Calculated properties

Q: What does GGA-PBEsol give for cubic zinc(II) sulfate in F-43m (under 1.5 GPa)?
A: The lattice parameter a is 7.740 Å, the calculated density is 2.312 g/cm^3, the mean nearest-neighbour (NN) spacing is 1.535 Å, the minimum distance from O to its nearest neighbors is 1.464 Å, the distance from O to its farthest first-shell neighbor is 1.464 Å and the volumetric strain is -1.826 %.
As measured, ZnSO4 (Pnma) at ambient pressure has a density of 3.8 g/cm³.